MnV₂SbO₈ (space group Cmmm, #65) / r²SCAN+U / electron effective mass along b 0.81 mₑ / electron effective mass along the c axis 0.99 mₑ / effective electron mass in the a direction 3.0 mₑ
Zr₂CoRhSb₂ (space group Pm, #6) / r2SCAN meta-GGA / calculated band gap Eg 1.02 eV